DFT results

We ran SOGGA on orthorhombic V11Cr (010) (space group Cmmm, no. 65) (12.5 Å film) and found that its density of states within about 0.2 eV of the Fermi level is 1.607 states/eV per atom.
When tetragonal Sc4ZrZn (110) (space group P4/mmm, no. 123) (4.5 Å film) is calculated with r²SCAN, the density of states within about 0.2 eV of the Fermi level is 1.308 states/eV per atom.
When rhombohedral CrIr2Pd (11-20) (space group R-3m, no. 166) (6.7 Å film) is calculated with HSE, the density of states within about 0.2 eV of the Fermi level is 0.766 states/eV per atom.
We ran HSE on hexagonal Co2PdNi (space group P-6m2, no. 187) and found that its density of states within about 0.2 eV of the Fermi level is 0.351 states/eV per atom, its spin polarisation near the Fermi level is -36.46 % and its largest spin moment on one atom is 2.159 μB.
We ran r²SCAN on Cu3Au-type PtCu3 (111) (10.6 Å film) and found that its density of states within about 0.2 eV of the Fermi level is 0.353 states/eV per atom.
We ran GGA-PBEsol on the (100) surface of ZrCoGe (space group P4/nmm) (13.3 Å film) and found that its density of states within about 0.2 eV of the Fermi level is 0.737 states/eV per atom.
When the (110) surface of Sc2RhPd (space group P4/mmm) (6.8 Å film) is calculated with GGA-PBEsol (remark: doubtful), the density of states within about 0.2 eV of the Fermi level is 0.568 states/eV per atom.
When monoclinic Rh2In9 (001) (space group P21/c, no. 14) (14.5 Å film) is calculated with r²SCAN, the density of states within about 0.2 eV of the Fermi level is 0.335 states/eV per atom.
We ran GGA-PBEsol on tetragonal PuPt2Si2 (space group P4/nmm, no. 129) (remark: not the ground state) and found that its density of states within about 0.2 eV of the Fermi level is 2.207 states/eV per atom, its spin polarisation near the Fermi level is 76.67 % and its largest spin moment on one atom is 4.937 μB.
When monoclinic IrPtGe2 (001) (space group P21/m, no. 11) (12.4 Å film) is calculated with BEEF-vdW, the density of states within about 0.2 eV of the Fermi level is 0.391 states/eV per atom.
When a (100)-cut slab of CaFeC (about 12 Å thick (on the ordered crystal's own axes), with Cd for the outermost Ca) is calculated with GGA-PBEsol, the density of states within about 0.2 eV of the Fermi level is 0.515 states/eV per atom.
When rhombohedral Ti3Mo2 (0001) (space group R-3m, no. 166) (13.7 Å film) is calculated with r2SCAN+SOC, the density of states within about 0.2 eV of the Fermi level is 1.174 states/eV per atom.